Calculated properties

gas-phase reaction between In(CH3)3 and GeH2 yielding the insertion product In(GeH2CH3)(CH3)2
functional: ωB97X-D3(BJ)
r(In···C) in the product (cleaved bond): 3.81 Å
Mayer bond order (MBO) of the cleaved In–C bond in the product: 0.00
r(In–Ge) for the bond formed in the product: 2.57 Å
MBO of the newly formed In–Ge bond in the product: 0.92
r(Ge–C) for the bond formed in the product: 1.96 Å
MBO of the newly formed Ge–C bond in the product: 1.06